Computed values

Crystal, Symmetry, System, Functional, Remark, Surface energy [J/m2]
Cd2 Ge1 P4 Sn1(100) slab, "I-4, tetragonal", 14.5-Å-thick slab, MS0, doubtful: it includes the strain energy of another functional's geometry, 0.8
Bi1 In1 O2(10-10) slab, "R-3m, rhombohedral", 8.7-Å-thick slab, HISS, doubtful: it includes the strain energy of another functional's geometry, 0.8